DFT results

Compound; Case; Theory; Remark; Result
β-Si3N4(0001) with 6.0 OH and 6.0 NH per nm²; "band of the bend of NH bonded to two Si (the higher in wavenumber of 2 such; one mode per cell) at the reacting site before the step O-H* + Hf(NMe2)4 → O-Hf(NMe2)3* + HNMe2, 1.5 nm² cell"; DFT-PBEsol; "not checked against measurements; rough, from few k-points"; IR intensity per cell summed over both in-plane directions 170 km/mol
H–Si(100)(2×1) with one Si–H bond per dimer atom; "band of the umbrella of CH3 bonded to O (mixed with the antisymmetric deformation of CH3 bonded to C; antisymmetric deformation of CH3 bonded to O; one mode per cell) at the reacting site after the step Si-H* + Hf(MeCp)2Me(OMe) → Si-Hf(MeCp)2(OMe)* + CH4, simulation cell of 1.2 nm²"; rev-vdW-DF2; "not checked against measurements; the product may have lower forms"; per-cell infrared absorption intensity for light polarized normal to the surface 0.5 km/mol
α-cristobalite SiO2(101) with 4.9 single silanols per nm²; "band of the rock of CH3 bonded to N (the 3rd highest in wavenumber of 3 such; 4 modes per cell) at the reacting site after the step O-SiMe3* + ZrCp(NMe2)3 → O-Zr(C5H5)(NMe2)2* + SiMe3(NMe2) (earlier: SiMe3(NMe2) binds at O-H and loses NMe2 as HNMe2), 1.6 nm² cell"; rev-vdW-DF2; "not checked against measurements; the product may have lower forms"; per-cell infrared absorption intensity for light polarized normal to the surface 14 km/mol
a-InGaZnO4 with 6.9 surface OH sites per nm²; band of the umbrella of CH3 bonded to Al (one mode per cell) at the reacting site after the step O-H* + O-AlMe2* → (O)2AlMe* + CH4 (earlier: AlMe3 monomer binds at O-H and loses Me as CH4), simulation cell of 1.2 nm²; rev-vdW-DF2; "not checked against measurements; one small patch, and a learned potential made the glass; the product may have lower forms"; per-cell infrared absorption intensity for light polarized normal to the surface 0.6 km/mol
surface-hydroxylated α-Al2O3(0001) with bridge-bonded OH at an areal density of 15.3 nm⁻²; "band of the O-H stretch of hydrogen-bonded OH bonded to two Al and Hf (the higher in wavenumber of 2 such; one mode per cell) at the reacting site after the step O-H* + Hf(OMe)4 → O-Hf(OMe)3* + MeOH, simulation cell of 1.4 nm²"; r²SCAN+rVV10; "not checked against measurements; the product may have lower forms"; per-cell infrared absorption intensity for light polarized normal to the surface 3.5 km/mol
bare molybdenum (110) substrate; "band of the C-C stretch of CH bonded to two C and Mo (mixed with the C-C stretch of CH bonded to two C and two Mo; bend of CH bonded to two C and two Mo; one mode per cell) at the reacting site after the step RuCp2 → Ru(C5H5)* + C5H5*, simulation cell of 1.1 nm²"; rev-vdW-DF2; "not checked against measurements; the product may have lower forms"; per-cell infrared absorption intensity for light polarized normal to the surface 2.3 km/mol
hydroxylated (-111)-oriented monoclinic HfO2 surface with 2.3 × 10¹⁴ terminal and 2.3 × 10¹⁴ bridging OH per cm²; "band of the Hf-O stretch of O bonded to Hf and Mo (mixed with the antisymmetric Hf-O stretch of O bonded to three Hf and Mo; Mo-O stretch of O bonded to three Hf and Mo; one mode per cell) at the reacting site before the step O-MoO2Cl* + H2O → O-MoO2(OH)* + HCl (earlier: MoO2Cl2 binds at O-H and loses Cl as HCl), simulation cell of 1.3 nm²"; DFT-PBEsol; "not checked against measurements; less sure, as it couples to atoms that were held"; per-cell infrared absorption intensity for light polarized normal to the surface 12 km/mol
bare iridium (111) substrate; "band of the rock of CH3 bonded to C (mixed with the bend of CH bonded to two C and Ru; 2 modes per cell) at the reacting site after the step Ru(EtCp)2 → C14H17Ru* + H* (Ru(EtCp)2 dissociates at a C-H bond of an ethyl's CH3), simulation cell of 1.0 nm²"; rev-vdW-DF2; "not checked against measurements; the product may have lower forms"; per-cell infrared absorption intensity for light polarized normal to the surface 0.3 km/mol